Simulation summary

* Rb2SeS2 in Cmc21, #36: r²SCAN+rVV10 shifted to the HSE06 gap refractive index along the a axis at 589 nm 2.55, refractive index at 589 nm for light polarized along b 1.93, nc(589 nm) 2.40
* lithium copper thorium selenide (LiCuThSe3) in Cmcm, #63: r²SCAN shifted to the HSE06 gap refractive index along the a axis at 589 nm 2.94, refractive index at 589 nm for light polarized along b 2.78, nc(589 nm) 2.95
* barium chromium oxide (BaCrO4) in I41/a, #88: r²SCAN shifted to the HSE06 gap no(589 nm) 2.12, nc(589 nm) 2.08; vs experiment: BaCrO4 (hashemite, Pnma): refractive index = 1.96 (at 589 nm, orthorhombic)
* cesium rubidium chromium oxide (Cs2RbCrO4) in C2, #5: r²SCAN+U shifted to the HSE06 gap index of refraction at 589 nm along a principal axis tilted 7° from a 1.77, RI at 589 nm (close to the ab-plane normal) 1.77, refractive index at 589 nm for light polarized along b 1.79
* Rb2Sn2NH3 in P21/c, #14: r²SCAN+rVV10 shifted to the HSE06 gap refractive index at 589 nm for light polarized along b 3.96, n (λ = 589 nm, E at 31° to c) 4.04, index of refraction at 589 nm along a principal axis tilted 49° from a 4.55
* cesium strontium bismuth bromide (CsSrBiBr6) in P312, #149: r²SCAN shifted to the HSE06 gap with spin–orbit coupling no(589 nm) 1.98, nc(589 nm) 1.97
* cesium rhenium bromide (CsReBr4) in Pbca, #61: r²SCAN+rVV10 shifted to the HSE06 gap refractive index along the a axis at 589 nm 2.17, refractive index at 589 nm for light polarized along b 2.19, nc(589 nm) 2.19
* FeMoTe2 in P3m1: r²SCAN+rVV10 shifted to the HSE06 gap no(589 nm) 4.02, nc(589 nm) 3.45
* C12H26Br2N2O2 in P-1, #2: r²SCAN+rVV10 shifted to the HSE06 gap n (λ = 589 nm, E at 17° to c) 1.64, index of refraction at 589 nm along a principal axis tilted 23° from a 1.66, index of refraction at 15° to the b-axis for a wavelength of 589 nm 1.67
* sodium lead vanadium oxide (NaPbVO5) in C2/c, #15: r²SCAN shifted to the HSE06 gap refractive index nearly perpendicular to (100) at a wavelength of 589 nm 2.05, refractive index at 589 nm for light polarized along b 2.16, n (λ = 589 nm, E at 9° to c) 2.20
* barium titanium niobium oxide (Ba3TiNb4O15) in Pc, #7: r²SCAN shifted to the HSE06 gap n (λ = 589 nm, E at 39° to c) 2.22, refractive index at 589 nm for light polarized along b 2.25, index of refraction at 589 nm along a principal axis tilted 39° from a 2.26; vs experiment: Ba3TiNb4O15 (P4bm): refractive index = 2.448 (at 435.8 nm, in the basal plane, 298 K)
* GdYP2O8 in I-4m2, #119: r²SCAN shifted to the HSE06 gap no(589 nm) 1.68, nc(589 nm) 1.75
* gadolinium vanadium oxide (Gd2V2O7) in C2, #5: r²SCAN+U shifted to the HSE06 gap refractive index at 589 nm for light polarized along b 2.04, n (λ = 589 nm, E at 26° to c) 2.07, index of refraction at 589 nm along a principal axis tilted 15° from a 3.16
* hafnium zirconium oxide (Hf3ZrO8) in P-1, #2: r²SCAN shifted to the HSE06 gap index of refraction at 9° to the b-axis for a wavelength of 589 nm 2.06, nc(589 nm) 2.13, refractive index nearly perpendicular to (100) at a wavelength of 589 nm 2.14
* Y2SiCl2 in P-3m1, #164: r²SCAN+rVV10 shifted to the HSE06 gap no(589 nm) 1.27, nc(589 nm) 3.12
* ZnGeP2O8 in C2/m, #12: r²SCAN shifted to the HSE06 gap refractive index at 589 nm for light polarized along b 1.70, index of refraction at 589 nm along a principal axis tilted 32° from a 1.72, n (λ = 589 nm, E at 35° to c) 1.74
* PbCu2Se3O9 in P-1, #2: r²SCAN shifted to the HSE06 gap refractive index at 589 nm nearly normal to the ac plane 1.96, index of refraction at 589 nm along a principal axis tilted 31° from a 2.04, n (λ = 589 nm, E at 15° to c) 2.08
* calcium zinc vanadium fluoride (CaZnVF6) in P-31c, #163: r²SCAN+U shifted to the HSE06 gap no(589 nm) 1.50, nc(589 nm) 1.49
* LiSi2N3 in Cmc21, #36: r²SCAN shifted to the HSE06 gap refractive index along the a axis at 589 nm 2.00, refractive index at 589 nm for light polarized along b 1.97, nc(589 nm) 2.00
* Pd3P2Se6S2 in P-3m1: r²SCAN+rVV10 shifted to the HSE06 gap no(589 nm) 3.09, nc(589 nm) 3.22
* RbKPb2Cl6 in Amm2: r²SCAN+rVV10 shifted to the HSE06 gap refractive index along the a axis at 589 nm 1.99, refractive index at 589 nm for light polarized along b 1.93, nc(589 nm) 1.93
* Y2Ti2O5S2 in I4/mmm: r²SCAN shifted to the HSE06 gap no(589 nm) 2.48, nc(589 nm) 2.54
* CrYbTeO6 in P-31c, #163: r²SCAN+U shifted to the HSE06 gap no(589 nm) 1.99, nc(589 nm) 1.97
* Sb2TeS2 in R3m, #160: r²SCAN shifted to the HSE06 gap with spin–orbit coupling no(589 nm) 5.70, nc(589 nm) 5.16